First-principles data

Compound; Symmetry; Case; Functional; Ionization potential [eV]
cesium palladium telluride (Cs2PdTe2); No. 71; (010) slab, 16.4 Å thick film; mTASK; 3.61